Simulation summary

RPBE run on CoAl (Pm-3m), in compression along [111], other stresses relaxed (remark: past the first instability in r2SCAN) finished: true compressive stress (at 30% compressive strain) = 370.3 GPa
r2SCAN run on hexagonal lanthanum oxide (P-3m1, #164), complex of an O self-interstitial and La-site Hf (O_i–Hf_La), charge -1, atom: O with 1 Hf at 2.03 Å and 3 La at 2.49 to 2.58 Å, 2.0 Å from the defect finished: Bader charge of O (ground state) = -1.37 e, change in the Bader charge of O (from the perfect crystal) = -0.01 e
optB86b-vdW run on ZrSSe on PtSe2 with the Se plane at the interface (Se-Zr-S upward), sliding from AbC AcB to AbC BaC stacking, stacking sequence read from the bottom up, capital letters denote anions, lattice-matched by strain (remark: not checked against measurements; sensitive to the choice of valence shells) finished: interlayer binding energy (in AbC BaC stacking) = 22.97 meV/Å², sliding barrier (out of AbC BaC stacking) = 26.49 meV per unit cell, sliding barrier per area (out of AbC BaC stacking) = 2.223 meV/Å², sliding barrier (out of AbC AcB stacking) = 9.88 meV per unit cell, peak interlayer shear stress (out of AbC BaC stacking) = 451 MPa
r2SCAN ΔSCF run on amorphous 3:2:1 indium-gallium-zinc oxide, O atom (neighbours Ga at 1.91 Å (which has 5 O), Zn at 1.97 Å (4 O), Ga at 1.98 Å (4 O), In at 2.23 Å (6 O); 2.34 Å from the defect) at an O vacancy (charge 0; the missing O was bonded to 1 In, 2 Ga and 1 Zn; nearest metals In at 1.6 Å, Ga at 1.6 Å, Ga at 2.7 Å, Zn at 3.1 Å and Ga at 3.2 Å) (remark: not checked against measurements; a learned potential made the glass; the structure isn't a minimum in HSE06) finished: core-level O 1s binding-energy shift (relative to its element's mean in the defect-free film) = 0.31 eV
rev-vdW-DF2 run on adsorbed Mo(C6H6)2 on Si-terminated Mo5Si3(110) finished: zero-point energy change on adsorption = 0.04 eV, net Bader charge on the adsorbate = 0.38 e, work function change on adsorption (one adsorbate per 1.68 nm²) = -1.32 eV, highest harmonic wavenumber of the adsorbate = 3098 cm-1
harmonic transition-state theory on optB88-vdW//rev-vdW-DF2 run on Al/Ru-terminated RuAl(110): AlH(N(CH3)3)* -> AlH* + N(CH3)3* (remark: the same calculation in rev-vdW-DF2 missed its lab check on barriers) finished: log10 of the forward rate constant in s⁻¹ (200 °C) = 3.5, log10 of the forward rate constant in s⁻¹ (300 °C) = 5.3, log10 of the forward rate constant in s⁻¹ (400 °C) = 6.6, log10 of the backward rate constant in s⁻¹ (300 °C, per site at unit coverages) = 8.8
HISS + transition-state theory with a kT/h prefactor run on V_O near the SiO2/Si(110) interface, 2.6 Å into the amorphous SiO2 from interface 1, total charge 0, reaction: Si-Si + a free H atom → Si• + H-Si, or a bridge of H (remark: one path at one site in one model; not checked against measurements) finished: log10 of the zero-point-corrected forward rate per second (at 125 °C) = -11.3, log10 of the zero-point-corrected forward rate per second (at 400 °C) = -1.2, log10 of the zero-point-corrected reverse rate per second (at 125 °C) = -24.3, log10 of the zero-point-corrected reverse rate per second (at 400 °C) = -8.9
r2SCAN with half a core hole run on amorphous Ga-Zn oxide (Ga:Zn = 2:1), O atom (neighbours Ga at 1.84 Å (which has 4 O), Ga at 1.90 Å (4 O), Ga at 1.90 Å (5 O)), defect-free, quenched sample 7, 1 eV broadening, energy scale calibrated to ZnO's measured peak (remark: such values missed their lab check; a learned potential made the glass) finished: onset of the O K-edge absorption (where the cross-section reaches 0.25 Mb) = 532.93 eV, centroid of the O K-edge absorption (over 528 to 548 eV) = 539.64 eV, peak energy of the O K-edge absorption (1st of 3 peaks) = 536.5 eV, peak energy of the O K-edge absorption (2nd of 3 peaks) = 541.5 eV, peak energy of the O K-edge absorption (3rd of 3 peaks) = 544.1 eV
HSE06 run on β-Ga2O3 (C2/m), interstitial N, neutral, 1 unpaired electron finished: distance from N to O (the nearest O) = 1.32 Å, stretching force constant between N and O (the nearest O) = 45.7 eV/Å², distance from N to Ga (the nearest Ga) = 1.88 Å, stretching force constant between N and Ga (the nearest Ga) = 14.7 eV/Å², distance from N to Ga (the 2nd nearest Ga) = 1.93 Å, stretching force constant between N and Ga (the 2nd nearest Ga) = 11.8 eV/Å²
rev-vdW-DF2 run on bare Mo(110), band of the symmetric Mo-C stretch of C bonded to three Mo, O and Ru (mixed with the antisymmetric Ru-C stretch of C bonded to three Mo, O and Ru; the lower in wavenumber of 2 such; one mode per cell) at the reacting site after the step Ru(dmbd)(CO)3 → Ru(dmbd)(CO)2* + CO* (dmbd = 2,3-dimethylbutadiene), 1.1 nm² cell (remark: such values missed their lab check in r2SCAN+rVV10; the product may have lower forms) finished: harmonic wavenumber = 534 cm-1
r2SCAN+rVV10 run on bare amorphous HfO2 substrate, surface O atom (bonded to 2 Hf, and to Hf of the adsorbate; 0.5 Å below the adsorbate-free surface's top heavy atom) beside reacted HfCl4 (split into Cl3Hf (on Hf and O) and Cl (on Hf)), 0.84 nm⁻² coverage (remark: one small patch, and a learned potential made the glass; other products may be lower) finished: shortest bond length O-Hf = 2.18 Å, longest bond length O-Hf = 2.25 Å, bond length O-Hf (to the adsorbate) = 1.94 Å
r2SCAN run on monoclinic zirconia (P2_1/c, #14), complex of F at an interstitial site and Zr-site Si (F_i–Si_Zr), charge -1, C1 symmetry, local vibrational mode: the 4th highest of 4 finished: share of the mode's kinetic energy (on an O 1.62 Å from the defect's Si) = 0.60, share of the mode's kinetic energy (on the defect's Si) = 0.13, share of the mode's kinetic energy (on an O 1.59 Å from the defect's Si) = 0.10, share of the mode's kinetic energy (on the defect's F) = 0.10, share of the mode's kinetic energy (on an O 1.60 Å from the defect's Si) = 0.05